Ag₂Au₂SbSn in I4mm | DFT-r2SCAN | V/N 21 A^3/atom
Cu₃Ru₃W₂ in Amm2 | PET-OMAD-S (machine-learned potential) | polycrystalline shear modulus in the Voigt-Reuss-Hill approximation 103.2 GPa | Hill Young's modulus E_H 273.8 GPa | Poisson's ratio (Voigt–Reuss–Hill average) 0.326 | longitudinal sound velocity v_l (polycrystalline) 5.426 km s⁻¹ | polycrystalline transverse sound velocity 2.758 km s⁻¹ | Debye temperature Θ_D from the average sound velocity 389.6 K
Cd4SnSiO8 in I-4, on the lattice of Zn4SnSiO8 | DFT-PBEsol | theoretical direct gap E_g,dir 0.672 eV
Cd₃MgPd₂ in P6/mmm | DFT-HSE06 | lowest optical-branch frequency at the BZ center (negative for an imaginary mode) -43.21 cm⁻¹
At₆F₃LaY₂ in Cm | PET-MAD-S 1.6+D3(BJ) (machine-learned potential) | polycrystalline shear modulus in the Voigt-Reuss-Hill approximation 12.66 GPa | Hill Young's modulus E_H 32.11 GPa | max. Γ phonon freq. (computed cell) 265.5 cm⁻¹ | LaFAt₂–YFAt₂ mixing energy (R3m endmembers as reference) 18.92 meV/atom | Poisson's ratio (Voigt–Reuss–Hill average) 0.268
Zn2HfO4 in Imma | HISS | lowest optical-branch frequency at the BZ center (negative for an imaginary mode) 49.92 cm⁻¹
GaHf₂Zn in Amm2 | PET-OMat-S (machine-learned potential) (remark: without LO-TO splitting) | maximum zone-center phonon frequency (no LO-TO splitting) 237 cm⁻¹
Nb₃Ta₂Ti in P4/mmm | HISS | mean density of states in a window of roughly ±0.2 eV centred on E_F 1.374 states/eV per atom
CdMg₂Pd₉ in P-3m1 | DFT-r2SCAN | ρ 10.04 g cm⁻³ | average distance from each atom to its closest neighbor 2.781 Å | lattice parameter along the a axis 5.587 Å | unit-cell parameter c 6.848 Å | mean Mg-site bond distance (CN = 12) 2.790 Å
TiNiCuSi2 in I-4m2 | DFT-r2SCAN | electrical resistivity at 300 K 17 μΩ cm
FeNb₂ in P-3m1, P = 2.5 GPa | PBEsol+SOC | theoretical band-gap energy 0.0 eV
GeIrSiTi in Cmmm | DFT-PBEsol | mean density of states in a window of roughly ±0.2 eV centred on E_F 0.695 states/eV per atom